PBEsol run on Ni-Rh-Al compound Ni3RhAl4 [Im-3m] finished: bulk modulus = 181 GPa